Computed values

## CuFeTi2O6 (space group R3), Ta substituting for Ti (site 2 of 2), 1 in 8
GGA-PBE results
remark: doubtful: it includes the strain energy of another functional's geometry
energy of substitution: 0.35 eV

## MgZnSiGeO<sub>6</sub> (space group R3, No. 146), Sb-on-Mg substitution, 1 in 4
r²SCAN results
energy of substitution: 9.03 eV

## Ge<sub>5</sub>SiN<sub>8</sub> (space group R-3m, No. 166), C-on-N substitution (next to 4 Ge), 1 in 16
GGA-PBE results
energy of substitution: 2.94 eV

## Al3B2P5 (space group Cm), C substituting for P (next to 1 Al and 3 B), 1 in 15
GGA-PBEsol results
remark: doubtful: it includes the strain energy of another functional's geometry
energy of substitution: 2.68 eV

## Hf<sub>3</sub>W<sub>3</sub>Al<sub>2</sub>C<sub>4</sub> (space group P3m1, No. 156), Y-on-Hf substitution (site 2 of 3), 1 in 12
GGA-PBEsol results
remark: doubtful: the cells may differ in a second way, such as a distortion that only some of them made, so their differences needn't come from the stated change
energy of substitution: 0.94 eV

## MoP (space group P3m1), C substituting for P, 1 in 18
PET-OMAD-S (machine-learned potential) results
energy of substitution: 2.22 eV

## In<sub>2</sub>GaAlO<sub>6</sub> (space group P-6m2, No. 187), Zn-on-Ga substitution, 1 in 4
GGA-PBEsol results
energy of substitution: 2.91 eV

## Ga<sub>2</sub>NP (space group P3m1, No. 156), Se-on-P substitution, 1 in 9
r²SCAN results
energy of substitution: 0.04 eV